Task: estimate the DFT-r2SCAN result for Li2ZnNb4O12 (space group P1).
Answer: cell volume per atom 11.4 Å³ per atom

Q: What does DFT-r2SCAN give for MgHf3N4 (space group R-3m)?
A: The cell volume per atom is 11.4 Å³ per atom.